RPBE run on substitutional Cu on the Al site at the Σ3 (112)[1-10] symmetric tilt grain boundary of CsCl-type IrAl, 1 solute atom per 0.88 nm² (remark: not checked against measurements) finished: min E_seg vs. substitutional solute in bulk IrAl (E_seg < 0: segregation favored) = -0.10 eV